Computed values

formula; system; method; remark; reaction entropy at 298 K and 1 bar [J/(mol K)]; zero-point contribution to the reaction enthalpy [kJ/mol]
gas-phase oxidative addition Ir(hfac)(CO) + SiH4 → IrH(SiH3)(hfac)(CO); hfac: hexafluoroacetylacetonate; ωB97X-D3(BJ); -; -141.9; 9.3
the gas-phase protolysis Pt(CH3)2(cod) + HCl → Pt(CH3)(cod)Cl + CH4; cod: 1,5-cyclooctadiene; ωB97X-D3(BJ); -; -0.5; 9.0
the gas-phase reaction HfCpCl3 + SiH3OSiOSiH3 → Hf(SiCl(OSiH3)2)CpCl2; "second reactant: a molecular model of a twofold Si, which is a silylene; surface modeled: silica"; ωB97X-D3(BJ); -; -187.9; 5.4
gas-phase abstraction Pt(MeCp)(CH3)3 + NH2 → Pt(MeCp)(CH2)(CH3)2 + NH3; -; ωB97X-D3(BJ); -; 2.7; 3.3
the gas-phase protolysis Ni(tmeda)Cl2 + HI → Ni(tmeda)ClI + HCl; tmeda: tetramethylethylenediamine; ωB97X-D3(BJ); -; -1.0; 2.7
gas-phase conversion of GeCl4 to GeCl3SiH3 via silylation by SiH4 with release of HCl; -; ωB97X-D3(BJ); -; 21.9; -2.1
homogeneous gas reaction in which MoO2Br2 and BCl3 swap ligands to yield MoO2BrCl and BBrCl2; -; ωB97X-D3(BJ); -; 16.3; -0.3
gas-phase conversion of B(CH3)3 to CH3B(CH3)SiH3 via silylation by SiH4 with release of CH4; -; ωB97X-D3(BJ); -; 5.9; 3.9
homogeneous gas reaction in which Rh(CH2CHCH2)3 and Al(CH3)2Cl swap ligands to yield Rh(CH2CHCH2)2Cl and Al(CH2CHCH2)(CH3)2; -; ωB97X-D3(BJ); -; 25.9; -3.6
gas-phase oxidative-addition pathway from Ir(CH2CHCH2)(CO)2 + H2 to IrH2(CH2CHCH2)(CO)2; -; ωB97X-D3(BJ); -; -118.7; 19.8
the gas-phase silylation Ti(CH3)Cl3 + SiH4 → Ti(SiH3)Cl3 + CH4; -; ωB97X-D3(BJ); -; 0.8; 8.0
the gas-phase reaction H2O + cyclo[NHSiH2NHSiH2] → NH2SiH2NHSiH2OH; "second reactant: a molecular model of a silazane ring of two Si; surface modeled: silicon nitride"; ωB97X-D3(BJ); a structure keeps a stray imaginary mode; -125.9; 13.0